First-principles data

r2SCAN+rVV10 run on AgBi2InSe5 in Cmc2_1, No. 36 finished: volume = 27.2 Å^3/atom